Calculated properties

compound & case & theory & remark & result \\
\hline
O-substituted TiN(100) (1.4 O per nm² on N sites), initially bare & recoil ejection of Ti from the surface, kick along the outward normal to the Ti atom, which has 4 Ti-N and 1 Ti-O bonds to the surface and lies 0.20 Å below the highest atom, 0.71 nm² cell at 0 K & r2SCAN molecular dynamics & not checked against measurements; the free atom's calculated spin isn't the real one's & threshold recoil energy E_th 8.62 eV; ratio of threshold recoil energy to frozen-atom removal energy 0.98 \\
Si0.5Ge0.5(100)-(2×1) with one H on each dimer atom, then H replaced by Cl at 3.3 per nm² & recoil ejection of Cl from the surface, kick along the outward normal to the Cl atom, which has 1 Cl-Si bond to the surface and is outermost, 1.22 nm² cell at 0 K & r2SCAN molecular dynamics & not checked against measurements & threshold recoil energy E_th 4.98 eV; ratio of threshold recoil energy to frozen-atom removal energy 1.20 \\
AlN(0001) partially F-terminated, 3 F to every 4 top-layer Al & recoil ejection of F from the surface, kick along the outward normal to the F atom, which has 1 F-Al bond to the surface and is outermost, 1.00 nm² cell at 0 K & r2SCAN molecular dynamics & not checked against measurements; the fragment may still share charge with the slab where its flight was stopped & threshold recoil energy E_th 7.64 eV; ratio of threshold recoil energy to frozen-atom removal energy 1.09 \\
uncovered (-111) face of HfO2 in the monoclinic phase & recoil ejection of Hf from the surface, kick 25° from the outward normal at a random open azimuth to the Hf atom, which has 6 Hf-O bonds to the surface and lies 0.91 Å below the highest atom, 1.31 nm² cell at 0 K & r2SCAN molecular dynamics & not checked against measurements; may be off, as the trajectory didn't conserve energy well & ejection threshold energy, Hf leaving as HfO2 28.2 eV \\